Computed values

Within PET-OMAD-S (machine-learned potential), tetragonal Sc2RuNi [No. 123] is found to have an elastic constant C44 of 46.69 GPa, a Poisson's ratio (Hill average) of 0.306, a longitudinal speed of sound in a polycrystal of 5.417 km/s, a transverse speed of sound in a polycrystal of 2.861 km/s and an elastic Debye temperature of 381.3 K.
ZrAg5 [P4/mmm] was studied in PET-OMat-S (machine-learned potential), where its elastic constant C44 equals 44.73 GPa, its Poisson's ratio (Hill average) equals 0.369, its longitudinal speed of sound in a polycrystal equals 3.585 km/s, its transverse speed of sound in a polycrystal equals 1.635 km/s and its elastic Debye temperature equals 207.2 K.
Within DFT (PBEsol), rhombohedral ordered InP0.4Sb0.6 [No. 160] is found to have an elastic constant C44 of 20.43 GPa, a Poisson's ratio (Hill average) of 0.302, a Vickers hardness (empirical estimate) of 3.386 GPa, a longitudinal speed of sound in a polycrystal of 3.826 km/s, a transverse speed of sound in a polycrystal of 2.038 km/s and an elastic Debye temperature of 216.3 K.
rhombohedral SrAl2SnO6 [No. 146] was studied in SevenNet-l3i5 (machine-learned potential), where its elastic constant C44 equals 65.30 GPa, its highest zone-centre vibration of the computed cell equals 723.2 cm⁻¹, its Poisson's ratio (Hill average) equals 0.259, its longitudinal speed of sound in a polycrystal equals 6.821 km/s, its transverse speed of sound in a polycrystal equals 3.889 km/s and its elastic Debye temperature equals 578.1 K.
Mg6PtIn2 [P-62m] was studied in DFT (PBEsol), where its elastic constant C44 equals 20.29 GPa, its Poisson's ratio (Hill average) equals 0.299, its longitudinal speed of sound in a polycrystal equals 3.956 km/s, its transverse speed of sound in a polycrystal equals 2.117 km/s and its elastic Debye temperature equals 255.4 K.
rhombohedral BaRhAg2 [No. 166] was studied in MACE-MPA-0 (machine-learned potential), where its elastic constant C44 equals 7.83 GPa, its Poisson's ratio (Hill average) equals 0.363, its longitudinal speed of sound in a polycrystal equals 3.057 km/s, its transverse speed of sound in a polycrystal equals 1.417 km/s and its elastic Debye temperature equals 160.4 K.
Within DFT (r2SCAN), tetragonal Ta3Cr [No. 123] is found to have an elastic constant C44 of 51.88 GPa, a Poisson's ratio (Hill average) of 0.379, a longitudinal speed of sound in a polycrystal of 4.353 km/s, a transverse speed of sound in a polycrystal of 1.920 km/s and an elastic Debye temperature of 253.7 K.
Within GFN1-xTB (tight binding), rhombohedral B5As2P3 [No. 160] is found to have an elastic constant C44 of 120.4 GPa, a Poisson's ratio (Hill average) of 0.176, a Vickers hardness (empirical estimate) of 20.04 GPa, a longitudinal speed of sound in a polycrystal of 9.219 km/s, a transverse speed of sound in a polycrystal of 5.778 km/s and an elastic Debye temperature of 818.5 K.
Within SevenNet-0 (machine-learned potential), PbMoF6 [R-3] is found to have an elastic constant C44 of 16.45 GPa, a Poisson's ratio (Hill average) of 0.119, a longitudinal speed of sound in a polycrystal of 2.086 km/s, a transverse speed of sound in a polycrystal of 1.371 km/s and an elastic Debye temperature of 166.7 K.
trigonal MgZn7S6O2 [No. 156] was studied in SevenNet-l3i5 (machine-learned potential), where its elastic constant C44 equals 24.96 GPa, its highest zone-centre vibration of the computed cell equals 491.9 cm⁻¹, its energy of mixing from MgZn7O8 and MgZn7S8 in the P3m1 structure equals 57.28 meV/atom, its Poisson's ratio (Hill average) equals 0.335, its longitudinal speed of sound in a polycrystal equals 5.319 km/s and its transverse speed of sound in a polycrystal equals 2.647 km/s.
Within PET-OMat-S (machine-learned potential), In2GaNSb2 [P3m1] is found to have an elastic constant C44 of 16.80 GPa, a Poisson's ratio (Hill average) of 0.336, a Vickers hardness (empirical estimate) of 2.531 GPa, a longitudinal speed of sound in a polycrystal of 3.446 km/s, a transverse speed of sound in a polycrystal of 1.711 km/s and an elastic Debye temperature of 190.8 K.
MgLa2Al [Fm-3m] was studied in DFT (PBEsol), where its elastic constant C44 equals 43.22 GPa, its Poisson's ratio (Hill average) equals 0.251, its longitudinal speed of sound in a polycrystal equals 4.020 km/s, its transverse speed of sound in a polycrystal equals 2.317 km/s and its elastic Debye temperature equals 252.9 K.